{"formula": "amorphous GaZnO_x (Ga/Zn = 1/1)", "case": "O atom (bonded to 3 Ga; 3.33 Å from the defect) at interstitial H (charge -1; as a hydroxyl; nearest metals Zn at 2.2 Å, Zn at 2.4 Å, Ga at 2.5 Å, Ga at 3.0 Å and Ga at 3.0 Å)", "xc": "r²SCAN", "remark": "not checked against measurements; a learned potential made the glass; metals trap two of the electrons; includes a lasting rearrangement of the glass; without the cell's charged background, about 0.2 eV higher per unit of positive charge; with the core hole its sign may differ", "initial-state chemical shift of the O 1s binding energy from its mean in the defect-free film [eV]": 0.66, "O 1s BE shift (initial state only, same atom, defective minus pristine) [eV]": 0.28}
{"formula": "reaction Ru(CH3)Cp(CO)2* → Ru(cyclo[CCHCHCHCH])(CH3)(CO)2* + H* on Ru(0001) precovered with 7.5 NH per nm²", "case": "A = 1.59 nm²", "xc": "rev-vdW-DF2", "remark": "this method missed its lab check on clean surfaces' barriers; the layer has a lower arrangement that the search missed", "E_a from the adsorbed reactant [eV]": 0.34, "apparent activation barrier, referenced to the gas-phase reactant [eV]": -1.84, "coverage-induced shift of the transition-state energy from its clean-surface value, both relative to the gas phase [eV]": 0.80}
{"formula": "O vacancy close to the o-Hf0.5Zr0.5O2(100)/a-Al2O3 heterointerface", "case": "2.1 Å into the orthorhombic Hf0.5Zr0.5O2 layer from interface 1, coordinated by 2 Hf plus 1 Zr", "xc": "HSE", "remark": "one site in one model; a metastable level; this method missed its lab check", "(0/-1) charge transition level above the VBM of orthorhombic Hf0.5Zr0.5O2 [eV]": 5.51, "trap depth ε(0/-1) below the o-Hf0.5Zr0.5O2 CBM [eV]": 0.05, "Fermi level above the amorphous Al2O3 VBM at which charge states 0 and -1 have equal formation energy [eV]": 5.22, "E_c − E(0/-1), amorphous Al2O3 [eV]": 0.21, "(-1/-2) charge transition level above the VBM of orthorhombic Hf0.5Zr0.5O2 [eV]": 5.15, "trap depth ε(-1/-2) below the o-Hf0.5Zr0.5O2 CBM [eV]": 0.42}
{"formula": "surface reaction SiHCl3* → SiHCl2* + Cl* over Si-terminated CoSi2(111) with a preadsorbed ethylcyclopentadienyl density of 3.4 per nm²", "case": "A = 1.49 nm²", "xc": "harmonic transition-state theory on r2SCAN+rVV10//rev-vdW-DF2", "remark": "the same calculation in rev-vdW-DF2 missed its lab check on clean surfaces' barriers; the layer rearranges into a lower form than its reference; the layer has a lower arrangement that the search missed; the barrier may be too high, as the path starts above the reactants' lowest state; the barrier may be too low, as DFT didn't follow the whole path", "log10 of the reverse rate coefficient in s⁻¹ per surface site at 300 °C, for unit coverages of the reacting species": -5.2}
{"formula": "gas-phase dissociative ionization e⁻ + Cu(acac)(py) → Cu(acac)⁺ + pyridine + 2 e⁻", "case": "acac: acetylacetonato, py: pyridine", "xc": "PBE0-D3(BJ)//ωB97X-D3(BJ)", "remark": "not checked against measurements; the double hybrid and the other functionals disagree", "thermochemical threshold at 0 K [eV]": 8.84}
{"formula": "a free-standing (001) film of 6 cation layers cut from monoclinic (P21/c) Hf0.5Zr0.5O2", "case": "Hf and Zr in alternate planes, 2×1 cell, bare, doped with 1 Mg for Hf and 1 O vacancy per 53 Å² cell, dopants in the outermost cation layer at the face with the lower vacuum level before doping", "xc": "r2SCAN+rVV10", "remark": "this method missed its lab check", "segregation energy from the film center, negative if favorable [eV per Mg]": -1.490}
{"formula": "clean InP(110)", "case": "band of the P-Si stretch of Si bonded to three C and P (one mode per cell) at the reacting site after the step SiMe3(NMe2) → SiMe3* + NMe2*, simulation cell of 1.5 nm²", "xc": "r2SCAN+rVV10", "remark": "the product may have lower forms", "harmonic normal-mode frequency [cm^-1]": 430, "harmonic band position after H → D exchange [cm^-1]": 417}
{"formula": "clean amorphous HfO2 surface", "case": "ligand transfer O* + MoF6 → O-MoF5* + F*, which hands F to a top Hf atom (originally bonded to 5 O), cell area 1.19 nm²", "xc": "ωB97M-V//r2SCAN+rVV10", "remark": "not checked against measurements; a barrierless path may exist; a higher saddle may lie on the way; one patch of a glass that a learned potential made; the saddle may be that of another motion", "activation energy E_a, referenced to the adsorbed state [eV]": 0.00, "transition state energy with respect to the separated reactants [eV]": -2.97, "reverse barrier [eV]": 0.47, "overall barrier height, max(E_j − E_i) for state j after state i [eV]": 0.00}